Compound, Space group, Theory, Elastic stiffness c44 [GPa], Hill-averaged Poisson ratio, Polycrystalline longitudinal elastic wave velocity vl [km/s], Isotropic aggregate VS [km/s], Debye temperature from elastic wave velocities [K]
Ta7Mo, I4/mmm, EAM (force field), 88.08, 0.338, 4.282, 2.117, 271.8
SrNiCu4, P-6m2, PET-OMat-S (machine-learned potential), 47.91, 0.304, 4.485, 2.379, 316.7